Calculated properties

| Formula | Symmetry | Theory | Remark | Hole effective mass m_h* harmonically averaged over directions [m_e] |
|---|---|---|---|---|
| KRbAg2ZrTe4 | P2 | SG4 | - | 0.588 |
| NaAg₂TiF₇ | #8 | DFT (r2SCAN) | doubtful | 4.520 |
| Li2LaAgI6 | P-3m1 | DFT-PBEsol | doubtful | 2.119 |
| LuScO2S | P4mm | TASK | doubtful | 1.028 |
| La₄S₂TeSeH₄ | #12 | DFT (LDA) | - | 0.745 |
| Sr2P2O7 | C2/m | TASK | doubtful | 3.108 |
| MgB2SiO6 | R-3 | DFT (r2SCAN) | doubtful | 1.407 |
| Zr₂TiS₃H₃I₃ | #8 | rev-vdW-DF2 | - | 1.354 |
| LiBiTe₂ | #166 | DFT-PBEsol | - | 0.943 |
| Sr4Zr3PbO12 | P-1 | DFT-PBEsol | doubtful | 2.972 |
| CaB2SiS6 | P1 | vdW-DF3-opt1 | doubtful | 1.177 |
| Na2AsH | I4mm | DFT (r2SCAN) | - | 0.475 |